DFT-HSE06 run on Ga-site vacancy near the interface of Al2O3 on GaAs(001) terminated by Ga, 6.1 Å into the GaAs from interface 1, the upper cation-terminated (001) face of GaAs against Al2O3, site bonded to 4 As (remark: one site in one model; a metastable level; the defect moves or rebonds away from this site; not converged with the cell's size; a broken-symmetry spin state; this method missed its lab check; includes rebonding) finished: optical (vertical) defect level for charge 0 → -1, referenced to the valence band edge of GaAs = 1.38 eV, Franck-Condon shift in the final state of the 0 → -1 charge transition = 1.06 eV, ΔQ (0/-1) = 20.4 amu^½ Å